DFT results

underdense amorphous InGaZnO4 of density 5.53 g/cm³, O atom (bonded to 3 Ga at 1.83 to 1.90 Å), non-defective cell, melt-quench realization 7 | r2SCAN with semicore states (remark: such values missed their lab check; a learned potential made the glass) | quadrupole coupling C_Q of ¹⁷O: 4.35 MHz